Computed values

crystal & symmetry & method & volume [Å³ per atom] \\
\hline
MgNiFe2O6 & R-3, rhombohedral & r2SCAN+rVV10 & 10 \\